| formula | system | method | Bader charge of the reacting Ru atom at the transition state [e] | Bader charge of the reacting Mo atom at the transition state [e] | Bader charge of the reacting C atom at the transition state [e] |
|---|---|---|---|---|---|
| clean (0001) surface of ruthenium | reaction Mo(cht)(CO)3 → Mo(cht)(CO)2* + CO* (Mo(cht)(CO)3 = tricarbonyl(cycloheptatriene)molybdenum), 1.01 nm² cell | r2SCAN+rVV10 | -0.13 | 1.30 | 0.72 |